clean Ge(001)-2×1, strained by −3.0% in its plane, reaction Ge2H6(g) → GeH3* + GeH3* (dissociative adsorption; the two halves go to facing atoms of two dimer rows) at whichever two nearby dimer atoms give the lowest path (bare Ge and bare Ge), 2.41 nm² cell by r2SCAN+rVV10 -> Ge-Ge distance at the transition state (a bond that the reaction forms, shorter of two) 2.72 Å, Ge-Ge distance at the transition state (a bond that the reaction forms, longer of two) 2.92 Å, TS bond length of the Ge–Ge bond that is cleaved 2.69 Å, lower bound on ν_imag at the transition state 116 1/cm